We ran RPBE at r2SCAN's lattice on S on O's site in α-Al2O3 (R-3c) (charge 0, C2 symmetry) and found that its mean distance from S to 2 Al neighbours (for the defect's S) is 2.087 Å.